With r²SCAN, we obtain for cubic CoU [I213, cubic] a bulk modulus of 211 GPa. Calculations on the (310) tetragonal CoMn8 surface [I4/mmm, tetragonal] with r²SCAN yield a surface energy of 1.81 J/m². With r²SCAN, we obtain for rhombohedral As8Te3 [R-3m, rhombohedral] a net magnetic moment of 0.00 μB per atom. Calculations on Li2La2Si3 [Cmcm] with time-dependent LDA yield a main peak of electron energy loss by TDDFT of 14.0 eV. In experiments on ThK5F9 (Cmc21), the density is 3.66 g/cm³ (single crystal, calculated from X-ray cell, X-ray diffraction). With r2SCAN+rVV10, we obtain for orthorhombic ThK5F9 [Cmc21, orthorhombic] a density of 3.87 g/cm³, an energy above competing phases of 7 meV/atom and a cohesive energy of 4.80 eV/atom. With r²SCAN, we obtain for trigonal ordered Mg0.2Zn0.8Te [P3m1, trigonal] a formation energy of -0.65 eV per atom. Experiment gives Sc2O3 (Ia-3) an electronic permittivity of 4 (square of refractive index). With r2SCAN with independent particles and HSE06's gap, we obtain for Sc2O3 [R-3c] a Abbe number of 40.3, a spread of the onset of absorption between polarisations of 0.01 eV, an electronic permittivity by independent particles of 3.97, a limiting solar efficiency of a film 500 nm thick of 0.0 % and an absorption coefficient at 589 nm of 0.00 per μm. With BSE on r2SCAN, we obtain for triclinic PrP3O9·5H2O [P-1, triclinic] a linear dichroism of the P K edge of 1.46 Mb and a depth of the P K edge's first peak under the conduction band by the Bethe-Salpeter equation of 1.9 eV. Calculations on SnHf2N MAX phase [P63/mmc, hexagonal] with r²SCAN yield a width of the hyperbolic range of photon energy of 0.00 eV, a chroma C* of 4, a lightness L* of 79, a redness a* of -4, a yellowness b* of -2 and a least plasma energy over polarisations of 3.79 eV. Calculations on CuMg2GaS4 [I-42m] with r2SCAN+rVV10 yield a net magnetic moment of 0.00 μB per atom. Calculations on the (130) face of orthorhombic magnesium orthostannate (Mg2SnO4) [Cmc21, orthorhombic] with r²SCAN yield an ionization potential of 5.66 eV. With HSE06, we obtain for monoclinic Lu2Na2B2TeO10 [P21/c, monoclinic] a lattice thermal conductivity along a at 300 K by the Boltzmann equation in HSE06 of 2.80 W/(m K), a lattice thermal conductivity along b at 300 K by the Boltzmann equation in HSE06 of 2.78 W/(m K), a lattice thermal conductivity along c at 300 K by the Boltzmann equation in HSE06 of 4.18 W/(m K), a free path beyond which half of the heat is carried at 300 K by the Boltzmann equation in HSE06 of 27.8 nm, a mean lattice thermal conductivity with one isotope of each element at 300 K by the Boltzmann equation in HSE06 of 3.22 W/(m K) and a share of the heat-carrying phonons' scattering that is by four-phonon collisions at 300 K by the Boltzmann equation in HSE06 of 9.1 %.